Computed values

formula  symmetry  functional  Reuss bulk modulus at 300 K by PBEsol [GPa]
β1-NiZn  -  PBEsol, Reuss's bound at 300 K  162.7
MnCoB2  No. 31  PBEsol, Reuss's bound at 300 K  292.0
zinc silicate (Zn2SiO4)  No. 122  PBEsol, Reuss's bound at 300 K  140.7
UCoC2  P4/nmm  PBEsol, Reuss's bound at 300 K  267.7
BaSrF4  No. 123  PBEsol, Reuss's bound at 300 K  60.8
Ta3V3C  No. 227  PBEsol, Reuss's bound at 300 K  231.4